DFT results

DFT (r2SCAN) gives a (10-10)-oriented surface of InN (indium nitride) an ionisation energy of 5.2 eV.
DFT (r2SCAN) predicts that a (100)-oriented surface of tetragonal Ba$_5$Bi$_3$O (barium bismuth oxide) (#140) has an ionisation energy of 2.2 eV.
DFT (r2SCAN) gives a (10-10)-oriented hexagonal Ba$_3$C$_3$IrN$_3$ surface (#176) an ionisation energy of 2.0 eV.
DFT (r2SCAN) predicts that the (100) surface of pyrite-type MgSe2 (Pa-3) has an ionisation energy of 5.7 eV.
DFT (r2SCAN) predicts that a (010)-oriented monoclinic O$_5$SbV surface (#9) has an ionisation energy of 7.9 eV.
DFT (r2SCAN) gives a (001)-oriented monoclinic Cl$_3$SeW surface (#12) an ionisation energy of 7.0 eV.
DFT (r2SCAN) gives the (001) surface of Ba4Ag3Mn2O4S4 (Ibam) an ionisation energy of 5.4 eV.
r²SCAN+rVV10 gives a (010)-oriented monoclinic AgAsIn$_2$Te$_2$ surface (#9) an ionisation energy of 5.0 eV.